We ran PBEsol on a neutral Y vacancy defect (VY) in pyrochlore Y2Mn2O7 (44 atoms per supercell) and found that its largest shift of a host atom is 0.249 Å. When a film with its surfaces parallel to the (0001) planes of antimony (t ≈ 15 Å, outermost Sb atoms replaced with Sn) is calculated with LDA, the density of states within about 0.2 eV of the Fermi level is 0.687 states/eV per atom. When a neutral S vacancy (next to 2 Ta and 1 W) in a sheet of TaNbWSe4S2 (27-atom cell) is calculated with PBEsol, the height between the outermost atoms is 3.585 Å, the mean outward shift of the defect site's first shell of neighbours is -0.052 Å and the largest shift of a host atom is 0.123 Å. We ran PBE on Cs2Rb2IrCuC4 (P3m1) (remark: doubtful: it includes the strain energy of another functional's geometry) and found that its energy of mixing from Rb4IrCuC4 and Cs4IrCuC4 in the P-3m1 structure is 4.453 meV/atom. We ran PBEsol on the (100) surface of TiNbO4 (Cmmm) (13.2 Å film) and found that its density of states within about 0.2 eV of the Fermi level is 0.486 states/eV per atom. When rhombohedral GeIn2Te4 (R3m, no. 160) is calculated with LDA, the density of states within about 0.4 eV of the Fermi level is 0.294 states/eV per atom. When an Ag-on-Ru substitution (AgRu) (site 3 of 4) in hexagonal Ru3Pt (P-6m2, no. 187) (-1% equibiaxial strain parallel to (0001), Ag doping level 16.7%) is calculated with r2SCAN, the density of states within about 0.4 eV of the Fermi level is 1.012 states/eV per atom. When a neutral O interstitial in rock-salt ZnO (Fm-3m) (32-atom cell, O-rich) is calculated with PW91 (remark: doubtful: it includes the strain energy of another functional's geometry), the formation energy is 1.68 eV. We ran PBE on a Zn-on-Co substitution (ZnCo) (7-fold site) in tetragonal nonacobalt octasulfide (I4/mmm, no. 139) (1 of 18 replaced) and found that its substitution energy is 1.16 eV. When a free-standing 2D crystal of orthorhombic Ge2NI (Pmn2_1, no. 31) (1 ML) is calculated with LDA, the electron affinity is 4.53 eV. We ran PET-OMAD-S (machine-learned potential) on monoclinic GaAl2As2Sb (Cm, no. 8) and found that its bulk modulus is 59 GPa. When hcp lithium metal is calculated with vdW-DF-C09, the resistivity times mean free path, ρλ (along c) is 9.737 10⁻¹⁶ Ω m². When orthorhombic Hf2Zr4TiNbO16 (Imm2, no. 44) is calculated with PBEsol, the largest spin moment on one atom is 0.333 μB and the energy of mixing from HfZr2TiO8 and HfZr2NbO8 in the Cmm2 structure is -4.949 meV/atom. When the (010) surface of Zr2NiP (P21/m) (3.6 Å film) is calculated with LDA, the density of states within about 0.2 eV of the Fermi level is 1.251 states/eV per atom. When Cd4Te2SeS (P-42m) is calculated with PBEsol, the theoretical band gap is 0.44 eV. When cubic hafnium orthosilicate (F-43m, no. 216) is calculated with PBE, the lattice constant a is 8.245 Å.